Formula	Symmetry	System	Functional	Density of states within about 0.4 eV of the Fermi energy [states/eV per atom]
TiMo2AlC2	P63/mmc	V substituting for Mo, 25% V	r²SCAN	0.428